At the r2SCAN + T-matrix and Boltzmann transport level, Fe at the Al position ($\mathrm{Fe_{Al}}$) in zinc-blende aluminum arsenide (No. 216) (charge state 0, 5 unpaired spins) (remark: this method missed its lab check; leaves out scattering by the defect's spin or reorientation) shows a phononic thermal conductivity at 300 K with 1 × 10¹⁷ defects per cubic centimeter of 100 W/m-K, a lattice component of the thermal conductivity at 300 K with 1 × 10¹⁸ defects per cm³ of 99.2 W/m-K, a lattice thermal conductivity at 300 K for a defect concentration of 1 × 10¹⁹ cm⁻³ of 89.6 W/m-K, a κ$_{ph}$ (T = 300 K, N$_{def}$ = 1 × 10²⁰ cm⁻³) of 54.6 W/m-K and a lattice thermal conductivity at 300 K for a defect concentration of 1 × 10²¹ cm⁻³ of 22.1 W/m-K.
At the r2SCAN + T-matrix and Boltzmann transport level, Zr on Ga's site in zinc-blende GaAs (F-43m) (charge +1, no free-carrier scattering, 1e20 defects/cm³) (remark: this method missed its lab check on dopants that give free carriers; the defect's scattering is probably a little low) shows a LTC at 300 K with the defect modelled solely by changes in interatomic force constants of 24.7 W/m-K.
According to HSE06 (partly with r2SCAN force constants) + T-matrix and Boltzmann transport, Fe at the Al position ($\mathrm{Fe_{Al}}$) in α-alumina (q = +2, S = 3/2, without phonon–carrier scattering, orientational average) (remark: the same calculation in r2SCAN missed its lab check on dopants that give free carriers; the defect's scattering is probably a little low; leaves out scattering by the defect's spin or reorientation) has a phononic thermal conductivity at 300 K with 1 × 10¹⁷ defects per cubic centimeter of 37.3 W/m-K, a lattice component of the thermal conductivity at 300 K with 1 × 10¹⁸ defects per cm³ of 37.3 W/m-K, a lattice thermal conductivity at 300 K for a defect concentration of 1 × 10¹⁹ cm⁻³ of 36.6 W/m-K, a κ$_{ph}$ (T = 300 K, N$_{def}$ = 1 × 10²⁰ cm⁻³) of 31.9 W/m-K and a lattice thermal conductivity at 300 K for a defect concentration of 1 × 10²¹ cm⁻³ of 19.5 W/m-K.
According to HSE06 (partly with r2SCAN force constants) + T-matrix and Boltzmann transport, Ta at the In position ($\mathrm{Ta_{In}}$) in indium gallium zinc oxide (ZnInGaO$_4$) (No. 160) (ordered cell, q = +2, no phonon-electron scattering, n$_{def}$ = 1e20 cm⁻³, isotropic average) (remark: the same calculation in r2SCAN missed its lab check on dopants that give free carriers; the real, disordered material conducts heat much less well) has a lattice thermal conductivity at 300 K with defect scattering from the mass difference only of 23.5 W/m-K.
According to r2SCAN + T-matrix and Boltzmann transport, Ru at the C position ($\mathrm{Ru_{C}}$) in 4H-silicon carbide (polytype 4H, quasicubic carbon site, 1×10^20 charge-neutral defects per cm³, mean over all directions) (remark: this method missed its lab check) has a lattice thermal conductivity at 300 K with defect scattering from the mass difference only of 168 W/m-K and a LTC at 300 K with the defect modelled solely by changes in interatomic force constants of 225 W/m-K.
According to r2SCAN + T-matrix and Boltzmann transport, C at an interstitial site ($\mathrm{C_{i}}$) in c-silicon (neutral point defects, number density 1·10²⁰ cm⁻³) (remark: this method missed its lab check; rough, as its electronic state depends on the k-points; rough, as an atom is too loosely held to be harmonic) has a κ$_L$ (300 K, massless defect, IFC perturbation only) of 70.6 W/m-K.
At the PBEsol (partly with r2SCAN force constants) + T-matrix and Boltzmann transport level, Nb at the Ge position ($\mathrm{Nb_{Ge}}$) in zinc-blende Ge$_{0.5}$Si$_{0.5}$ (ordered approximant, q = -1 defect with 2 unpaired e⁻, 1E20 defects/cc, free-carrier scattering not included) (remark: the same calculation in r2SCAN missed its lab check on dopants that give free carriers; leaves out scattering by the defect's spin or reorientation; from a small supercell, whose images affect the defect strongly; the real, disordered material conducts heat much less well) shows a lattice thermal conductivity at 300 K with defect scattering from the mass difference only of 97.8 W/m-K and a LTC at 300 K with the defect modelled solely by changes in interatomic force constants of 43.3 W/m-K.
At the r2SCAN + T-matrix and Boltzmann transport level, Ge at the Al position ($\mathrm{Ge_{Al}}$) in wurtzite aluminum nitride (1E20 defects/cc, defect charge -1, free-carrier scattering off) (remark: this method missed its lab check on dopants that give free carriers; the defect's scattering is probably a little low) shows a κ$_L$ (⊥ c, 300 K) of 105 W/m-K and a κ$_L$ ∥ c at 300 K of 105 W/m-K.